DFT results

## Hf4ZnGeC2 (P-6m2), Ti on the Hf site (site 2 of 2), 1 in 16
MS1 results
remark: doubtful: it includes the strain energy of another functional's geometry
substitution energy: 0.03 eV

## LaAuSi (P-6m2), Y on the La site, 1 in 8
PET-OMAD-S (machine-learned potential) results
substitution energy: 0.07 eV